Computed values

At the r2SCAN0 level, Ba<sub>26</sub>TmO<sub>26</sub>N (space group Fm-3m) shows an E<sub>form</sub> of -2.71 eV atom⁻¹.